At the GGA-PBEsol level, a neutral missing Cu atom (V(Cu)) (site 2 of 3) in LaNi6Cu6 in C2/m, no. 12 (26-site supercell) shows a density of electronic states g(E) within roughly 0.4 eV on either side of the Fermi level of 0.926 states/eV per atom. According to r2SCAN+D3(BJ), Se substituting for S (site 2 of 4) in VSn2NbS8 in P2/m (1 in 16) has an a-axis lattice constant of 6.192 Å, a lattice parameter b of 3.540 Å, a unit-cell edge length c of 11.71 Å, a doped-site bond distance d_avg, averaged over the 3 nearest neighbours of 2.626 Å and a ΔV_atom/V_atom of 1.433 %.